GGA-PBEsol gives CoNi7 (Cmmm) (remark: doubtful: it relaxed to a cell whose proportions differ from the given one's by over 8%) a ν (Hill average) of 0.289, a speed of sound (longitudinal, polycrystalline) of 6.385 km s⁻¹, a v_t (polycrystal) of 3.479 km s⁻¹ and a θ_D from elastic constants of 529.4 K.
GGA-PBEsol predicts that RhAuCuZn (Pmmm, #47) has a ν (Hill average) of 0.361, a speed of sound (longitudinal, polycrystalline) of 4.473 km s⁻¹, a v_t (polycrystal) of 2.086 km s⁻¹ and a θ_D from elastic constants of 292.1 K.